{"compound": "Be4Zn2S3Se3", "space_group": "P3m1", "method": "DFT-PBEsol", "c13 [GPa]": 40.03, "c33 [GPa]": 182.4, "c44 [GPa]": 37.76, "Hill-averaged Poisson ratio": 0.264, "longitudinal sound velocity vl (polycrystalline) [km s⁻¹]": 5.906, "transverse elastic wave velocity in the polycrystal [km s⁻¹]": 3.347}
{"compound": "Hf3TiRh4As4", "space_group": "P-43m", "method": "r2SCAN+rVV10", "formation energy from the elements [eV/atom]": -1.0}
{"compound": "Ag5Al", "space_group": "P4/mmm", "system": "+1.5% uniaxial strain along [100]", "method": "EAM (force field)", "remark": "without LO-TO splitting", "highest-frequency Γ mode without LO–TO splitting [cm-1]": 243}
{"compound": "germanium carbide (GeC)", "space_group": "R3m", "method": "PET-OMat-S (machine-learned potential)", "volume per atom [Å3/atom]": 12}
{"compound": "3R-niobium disulphide", "method": "optB88-vdW", "density of states N(E) averaged over approximately EF ± 0.2 eV [states/eV per atom]": 0.978, "average band velocity magnitude at EF [10⁵ m/s]": 2.119}
{"compound": "gallium tantalate (GaTaO4)", "space_group": "Cmmm", "method": "DFT (r2SCAN)", "reciprocal of the direction-averaged inverse hole effective mass [m0]": 1.735, "arithmetic mean of the Voigt and Reuss shear moduli [GPa]": 111.1, "isotropic Young's modulus in the Voigt–Reuss–Hill (VRH) scheme [GPa]": 285.5, "Hill-averaged Poisson ratio": 0.284, "longitudinal sound velocity vl (polycrystalline) [km s⁻¹]": 6.808}
{"compound": "Li2MgGeSe3S", "space_group": "P1", "method": "hybrid DFT (HSE06)", "theoretical minimum direct band gap [eV]": 3.357}
{"compound": "LuAl2Si2", "space_group": "P-3m1", "system": "+1.6% biaxial strain in the (0001) plane", "method": "DFT-PBEsol", "volume per atom [Å3/atom]": 19}
{"compound": "CdAg2ZrS4", "space_group": "I-4", "method": "hybrid DFT (HSE06)", "volume per atom [Å3/atom]": 25}
{"compound": "Y5InN6", "space_group": "P2/m", "method": "PET-MAD-S 1.6 (machine-learned potential)", "K0 [GPa]": 156}
{"compound": "BaNiSn2", "space_group": "R-3m", "method": "DFT-PBEsol", "K0 [GPa]": 57}
{"compound": "CH3Cl", "space_group": "Cmc21", "system": "at 6 GPa", "method": "PBEsol+D3(BJ)", "remark": "without LO-TO splitting", "highest-frequency Γ mode without LO–TO splitting [cm-1]": 3114}
{"compound": "Al4PNSb2", "space_group": "Amm2", "method": "DFT-PBEsol", "wavenumber of the lowest-lying optical phonon at the Brillouin zone centre (negative if imaginary) [cm-1]": 37.83}
{"compound": "Ga3Al2N4Sb", "space_group": "R3m", "method": "hybrid DFT (HSE06)", "remark": "doubtful", "density of states N(E) averaged over approximately EF ± 0.2 eV [states/eV per atom]": 0.086}
{"compound": "HfNiGe", "space_group": "Pnma", "method": "DFT-PBEsol", "theoretical band gap Eg [eV]": 0.0}
{"compound": "HfNbSe2Te2", "space_group": "P-3m1", "system": "on the lattice of HfTiSe2Te2", "method": "rVV10", "remark": "without LO-TO splitting", "highest-frequency Γ mode without LO–TO splitting [cm-1]": 250}
{"compound": "Cu3In3SeS5", "space_group": "P31m", "method": "SOGGA", "formation energy from the elements [eV/atom]": -0.4}
{"compound": "AlBP2", "space_group": "R3m", "system": "+2% uniaxial strain along [0001], other dimensions held", "method": "r2SCANh", "theoretical band gap Eg [eV]": 1.2}
{"compound": "barium hexafluorostannate (BaSnF6)", "space_group": "R-3m", "system": "-1% uniaxial strain along [11-20]", "method": "SevenNet-0 (machine-learned potential)", "volume per atom [Å3/atom]": 16}
{"compound": "Mn2PtGe", "space_group": "P4/mmm", "system": "-3.6% uniaxial strain along [100]", "method": "SevenNet-0 (machine-learned potential)", "remark": "without LO-TO splitting", "highest-frequency Γ mode without LO–TO splitting [cm-1]": 187}
{"compound": "SnFBr", "space_group": "C2/m", "system": "at 4 GPa", "method": "DD-PBE0", "theoretical minimum direct band gap [eV]": 3.039}
{"compound": "AuSn2", "space_group": "Pnnm", "method": "BEEF-vdW", "remark": "doubtful: it relaxed to a cell whose proportions differ from the given one's by over 8%", "wavenumber of the lowest-lying optical phonon at the Brillouin zone centre (negative if imaginary) [cm-1]": 37.31}
{"compound": "InPO2", "space_group": "R-3m", "method": "DFT (r2SCAN)", "formation energy from the elements [eV/atom]": -1.0}
{"compound": "ZrTiW4", "space_group": "F-43m", "method": "HISS", "density of states N(E) averaged over approximately EF ± 0.2 eV [states/eV per atom]": 0.259}